Crystal; Symmetry; Functional; MLFF Reuss bound on the bulk modulus at T = 300 K [GPa]
hexagonal Zr5ZnSn3; P63/mcm; a learned potential, Reuss's bound at 300 K, on a structure that the potential relaxed and DFT didn't; 115.1
hexagonal MoNiP2; P63/mmc; a learned potential, Reuss's bound at 300 K, on a structure that the potential relaxed and DFT didn't; 190.4
tetragonal CaIrSi3; I4mm; PET-OMat, Reuss's bound at 300 K (on a structure that the potential relaxed and DFT didn't); 109
orthorhombic NaSr2Sn3; Cmcm; PET-OMAD, Reuss's bound at 300 K, on a structure that the potential relaxed and DFT didn't; 26.6
MgNiN; P-6m2; a learned potential, Reuss's bound at 300 K, on a structure that the potential relaxed and DFT didn't; 94.1
trigonal LiLuMg2Si2; P-3m1; a learned potential, Reuss's bound at 300 K, on a structure that the potential relaxed and DFT didn't; 62.3
rock-salt ScAs; Fm-3m; a learned potential, Reuss's bound at 300 K, on a structure that the potential relaxed and DFT didn't; 93.3
hexagonal Pd3Tl7; P63mc; a learned potential, Reuss's bound at 300 K, on a structure that the potential relaxed and DFT didn't; 65.7